DFT results

clean Si(001)-2×1, band of the antisymmetric Ge-H stretch of GeH3 bonded to Ge (2 modes per cell) at the reacting site after the step GeH4(g) → GeH3* + H* (at neighbouring atoms of two dimers in one row (bare Si and bare Ge)), 2.4 nm² cell by r2SCAN+rVV10 (remark: not checked against measurements; this method's intensities are noisy on Si and Ge, and weak ones by twofold or more; the product may have lower forms) => infrared intensity per cell for polarization perpendicular to the surface 10 km/mol